Computed values

1. Ti2V3C5 in R-3m: r²SCAN shear modulus 220 GPa, Young's modulus 530 GPa
2. hexagonal AuBe2 in P6_3/mmc: r²SCAN shear modulus 76 GPa, Young's modulus 197 GPa
3. monoclinic Ni2Rh2Ir in C2/m: DFT-LDA shear modulus 147 GPa, Young's modulus 382 GPa
4. rhombohedral ordered Hf0.75Ti0.25SnO3 in R-3: r²SCAN shear modulus 21 GPa, Young's modulus 52 GPa